DFT results

At the a hydrogen-like model (on r²SCAN's band mass) level, a Ca_i center in gallium nitride (remark: a hydrogen-like estimate) shows a donor level below the CBM (DD-RSH-CAM) of 0.03 eV and a DD-RSH-CAM depth of the defect's deepest level from the nearer band edge of 0.11 eV.

At the r²SCAN level, Bi2PdO4 (P4/ncc, #130) shows an E_form of -1.10 eV/atom.

At the r²SCAN level, a (101)-oriented surface of YNiGe (Pnma, #62) shows an adsorption energy of intact H2 (r²SCAN) of -0.18 eV.

At the r²SCAN level, Ti3Co4Cu (R-3m, #166) shows an elongation ratio of the Wulff shape of 1, an equilibrium morphology flatness of 1.02, an area-averaged γ of the equilibrium crystal shape (ECS) of 2.46 J m⁻², a formation energy of a 5-nanometer particle of -0.035 eV/atom and a particle sphericity from the Wulff construction of 0.95.

According to r²SCAN with independent particles and HSE06's gap, where absorption reaches 1 per μm, baddeleyite (zirconia) (gap: HSE06, wavelength: 589, thickness: 500) (remark: by direct transitions alone, 0.06 eV above the indirect gap) has an E(α = 1 μm⁻¹) of 5.27 eV.

According to r²SCAN, LiTbS2 (R-3m, #166) has a volume of 20.6 Å³ per atom.

At the r²SCANh level, CoPt7N16 (R-3, #148) shows a volumetric mass density of 12.61 g/cc and a signed distance to the hull of all other phases (positive above) of 429 meV/atom.

At the r²SCAN+rVV10 level, La4AuTe3 (Cmmm, #65) shows a bulk elastic modulus of 59 GPa.

At the r²SCAN level, La2Al7 (C2/m) shows a G of 54 GPa and an elastic modulus of 129 GPa.

At the HSE06 level, K2Zn3O4 (C2/c, #15) shows a magnetization M of 0.00 μB per atom.

At the HSE06 with spin-orbit coupling where it matters, over all directions level, BiMg2O2(AsO4) (Cmcm, #63) shows an electron effective mass m* of 1.06 m_0.

According to r²SCAN+U, a (22-1)-oriented surface of Y15ScMo16O48 (Cm, #8) has a surface energy γ of 1.61 J m⁻².